Formula  Symmetry  Case  Theory  Remark  Result
Ta3TiC2Ge2  P3m1  -  DFT-PBEsol  -  volume 13.7 Å³ per atom
monoclinic HfWO5  Pm  under biaxial strain of -1% in the (001) plane  DFT-r2SCAN  -  lattice constant a 6.341 Å; lattice constant b 3.737 Å; lattice constant c 7.464 Å; density 8.306 g/cm³; mean distance to the nearest neighbour 1.885 Å; shortest distance from Hf to its first shell of neighbours 1.938 Å
orthorhombic GaInPAs  Pmm2  -  DFT-r2SCAN  -  volume 24.2 Å³ per atom
orthorhombic ZrO2  Pnma  -  DFT-PBEsol  doubtful  hole mass (harmonic mean over directions) 1.230 m_e
rhombohedral Co2Cu3  R-3m  -  r2SCAN+rVV10  -  net magnetic moment 0.71 μB per atom
trigonal Ag2TcF6  P-3m1  at the lattice parameters of Na2TcF6  DFT-r2SCAN  doubtful: the average over energy may be far from the value at the Fermi level itself, and can even change the other way  density of states within about 0.2 eV of the Fermi level 1.619 states/eV per atom
tetragonal Ir4Cu3Al  I4/mmm  -  PET-OMAD-S (machine-learned potential)  -  shear modulus (Hill average) 88.39 GPa; Young's modulus (Hill average) 236.8 GPa; elastic constant C11 406.6 GPa; elastic constant C12 114.5 GPa; elastic constant C13 218.3 GPa; elastic constant C33 296.2 GPa
tetragonal NaLiWO4  I-4  -  DFT-PBEsol  -  volume 16.3 Å³ per atom
tetragonal CoPd4Ni2Cu  P4mm  -  DFT-PBEsol  -  density 10.84 g/cm³; mean distance to the nearest neighbour 2.590 Å; lattice constant a 2.671 Å; lattice constant c 14.29 Å; mean distance from the Pd site to its 12 nearest neighbours 2.623 Å
tetragonal Hf9Ni11  I4/m  under 4 GPa  HSE12s  -  theoretical band gap 0.00 eV
hexagonal LiS  P6_3/mmc  under biaxial strain of +3% in the (0001) plane  DFT-PBEsol  -  energy relative to the unstrained cell 8.241 meV/atom; mean in-plane stress, positive in tension 2.798 GPa
NbCu7  Fm-3m  -  DFT-r2SCAN  -  density of states within about 0.2 eV of the Fermi level 0.442 states/eV per atom; spin polarisation near the Fermi level 37.12 %; shear modulus (Hill average) 60.01 GPa; Young's modulus (Hill average) 159.1 GPa; elastic constant C11 196.9 GPa; elastic constant C12 130.0 GPa
TaNbCo3Ni3  Amm2  -  rMS-RPBEl  -  density of states within about 0.2 eV of the Fermi level 0.620 states/eV per atom; spin polarisation near the Fermi level -27.96 %; largest spin moment on one atom 0.631 μB
rhombohedral Co5Pd3  R3m  under 5 GPa  DFT-r2SCAN  -  density of states within about 0.2 eV of the Fermi level 0.818 states/eV per atom; spin polarisation near the Fermi level -65.37 %; largest spin moment on one atom 2.139 μB
Lu3NbO7  Cmcm  on the lattice of La3NbO7  DFT-r2SCAN  -  hole mass (harmonic mean over directions) 1.750 m_e
orthorhombic CdPb3SSe3  Immm  ordered Imm2 structure with 42% unlike-atom pairs  M06  -  theoretical band gap 1.13 eV
cubic KBaP  F-43m  under biaxial strain of +2.4% in the (110) plane  DFT (LDA)  -  hole mass (harmonic mean over directions) 1.092 m_e; energy relative to the unstrained cell 5.734 meV/atom; mean in-plane stress, positive in tension 1.113 GPa
MgCd3O4  Pmmm  -  BLYP  doubtful: the gap is so narrow that the bands may be crossed or inverted  theoretical band gap 0.03 eV
Ta2Re2S3Te5  P3m1  -  PET-OMat-S (machine-learned potential)  doubtful: it includes the strain energy of another functional's geometry  formation energy -0.22 eV per atom
Nb2FeZn  P4/mmm  -  MACE-MPA-0 (machine-learned potential)  -  elastic constant C44 53.14 GPa; Poisson's ratio (Hill average) 0.382; longitudinal speed of sound in a polycrystal 5.298 km/s; transverse speed of sound in a polycrystal 2.312 km/s; elastic Debye temperature 311.9 K
tetragonal CaAg2CuF8  I-4  -  DFT-r2SCAN  -  volume 12.6 Å³ per atom
trigonal PtCu3Al6  P3m1  -  WC  doubtful: it includes the strain energy of another functional's geometry  formation energy -0.39 eV per atom
Sr2Zr3O8  C2/m  -  DFT-HSE06  -  theoretical smallest direct gap 5.769 eV
orthorhombic BaCuSO  Pmmm  +0.75% strain applied along the [001] axis  AM05  -  volume 19.9 Å³ per atom